{"formula": "Hf3TaIn8", "sg": "I4/mmm", "xc": "r²SCAN+SOC", "volume [Å³ per atom]": 23}